Calculated properties

With r2SCAN+rVV10, we obtain for Y₃Cu₃Sb₄ (P1, #1) (without spin polarization) a formation energy from the elements of -0.63 eV atom⁻¹. With rev-vdW-DF2, we obtain for NdRhCl (R3̄m, #166) a volumetric mass density of 6.22 g cm⁻³, a decomposition energy (negative if stable) of 72 meV/atom and a DOS at E_F of 0.13 per eV per atom. With DFT (r2SCAN), we obtain for Gd₂Al₃ (Fdd2, #43) a volumetric mass density of 5.72 g cm⁻³, a decomposition energy (negative if stable) of 53 meV/atom, an E_coh of 4.24 eV atom⁻¹ and a DOS at E_F of 0.58 per eV per atom. With vdW-DF-cx, we obtain for PbBi₂Se₄ (R3̄m, #166) a formation energy from the elements of -0.43 eV atom⁻¹. Calculations on the (10-11) surface of Pd3Se8 (R-3) with RPBE yield an E_ads(H) from RPBE of 0.05 eV, an E_ads(O) from RPBE of 1.89 eV and a hydrogen adsorption energy minus oxygen adsorption energy calculated with the RPBE functional of -1.84 eV. With r2SCAN+rVV10, calibrated, we obtain for Zn₂SnSiAs₄ (I4̄, #82) (element: Sn) a ¹¹⁹Sn Mössbauer isomer shift of 1.80 mm/s. Calculations on a (110) slab of Ni₉GaB₈ (Cmcm, #63) (without spin polarization) with DFT (r2SCAN) yield an E_surf of 2.13 J m-2. With DFT (r2SCAN), we obtain for a (101̄0) slab of ScNi₅ (P6/mmm, #191) (remark: on the ScNi side of (10−10), with the saddle 0.63 eV below the gas) a r2SCAN E_act for surface dissociation of H₂O (gas-phase initial state) of 0.00 eV. Calculations on Cu₂CdGeS₄ (copper cadmium germanium sulfide) (Pc, #7) with DFT (r2SCAN) yield a magnetic moment per atom of 0.00 μB per atom. Calculations on a (131) slab of Sc₅Si₆ (Cmmm, #65) with DFT (r2SCAN) yield an E_surf of 1.17 J m-2. Calculations on FeAl31O48 (R3) with DFT (r2SCAN) yield a volumetric mass density of 4.03 g cm⁻³, a decomposition energy (negative if stable) of 8 meV/atom and an E_coh of 6.40 eV atom⁻¹. With r2SCAN+D4, we obtain for Bi₄Se₃S₃ (Pmc2₁, #26) a layer exfoliation energy of 27.2 meV/Å^2 and an exfoliation energy excluding the vdW contribution of 14.74 meV/Å^2.